Computed values

zinc-blende GaP (space group F-43m), C on Ga's site, charge -1, C relaxed off the site by HSE06 (remark: from a small supercell, whose images affect the defect strongly) -> C–P distance for the 3 nearest P atoms among the neighbors of C and of its initial site 1.83 Å, k_stretch(C–P) for the 3 nearest P neighbouring C or its starting site 11.5 eV/Å², d(C–P) for the 4th closest P atom among the neighbours of C and of its initial site 3.11 Å, C–P bond-stretching force constant (4th closest P atom among the neighbours of C and of its original site) 0.8 eV/Å²